Computed values

We ran GGA-PBEsol on a (10-10)-oriented surface of anti-CdI2-type Ta₂C (film 13.5 angstroms in thickness) and found that its density of states within about 0.2 eV of the Fermi level is 0.656 states/eV per atom.
When a (11-20)-oriented surface of CuZn [R-3m, rhombohedral] (film 7.8 angstroms in thickness) is calculated with GGA-PBE, the density of states within about 0.2 eV of the Fermi level is 0.282 states/eV per atom.
We ran vdW-DF-C09 on B20 NiSi [P213] and found that its density of states within about 0.2 eV of the Fermi level is 0.326 states/eV per atom.
We ran PBE+D3 on a (010)-oriented surface of Zn₂Al₃ [Immm, orthorhombic] (film 14.2 angstroms in thickness) and found that its density of states within about 0.2 eV of the Fermi level is 0.378 states/eV per atom.
We ran PBE+D3(BJ) on HfZrSe₂Te₂ [Pm, monoclinic] (remark: doubtful: the k-mesh, or the interpolation on it, may be too coarse) and found that its density of states within about 0.2 eV of the Fermi level is 0.219 states/eV per atom.
When a (100)-oriented surface of CoCuO₄ [Cmmm, orthorhombic] (film 9.1 angstroms in thickness) is calculated with GGA-PBEsol, the density of states within about 0.2 eV of the Fermi level is 0.771 states/eV per atom and the largest spin moment on one atom is 1.032 μB.
We ran GGA-PBE on a slab model of the (110) surface of CuAl (≈10-Å-thick layer) and found that its density of states within about 0.2 eV of the Fermi level is 0.325 states/eV per atom.
We ran PBEsol+D3 on a (010)-oriented surface of LiB₂C₄ [Amm2, orthorhombic] (film 11.8 angstroms in thickness) and found that its density of states within about 0.2 eV of the Fermi level is 0.432 states/eV per atom.
We ran LDA on a (11-20)-oriented surface of Si₂CGe [R3m, rhombohedral] (film 10.0 angstroms in thickness) and found that its density of states within about 0.2 eV of the Fermi level is 0.316 states/eV per atom.
When D019 WIr₃ is calculated with GGA-PBEsol (remark: doubtful), the density of states within about 0.2 eV of the Fermi level is 0.604 states/eV per atom.
When a (100)-oriented surface of NaFeAs [P4/nmm, tetragonal] (film 9.8 angstroms in thickness) is calculated with GGA-PBE (remark: doubtful), the density of states within about 0.2 eV of the Fermi level is 0.966 states/eV per atom.
We ran GGA-PBEsol on the (10-10) surface of PdNi [P-3m1] (4.6 Å film) and found that its density of states within about 0.2 eV of the Fermi level is 1.905 states/eV per atom, its spin polarisation near the Fermi level is -69.73 % and its largest spin moment on one atom is 0.820 μB.